1. unsupported (111) nanosheet comprising 5 cationic layers of c-ZrO2 (Fm-3m), pristine surface, fixed symmetry: r²SCAN+rVV10 (remark: not checked against measurements; keeps its phase only while its symmetry is held) spacing between cation layers 1 and 2 (counted from the surface, mean of both faces) 2.884 Å, spacing between cation layers 2 and 3 (counted from the surface, mean of both faces) 2.938 Å